DFT results

compound & space group & method & computed least direct gap [eV] \\
\hline
Cl8CsH2W & P-1 & DFT-HSE06 & 1.47 \\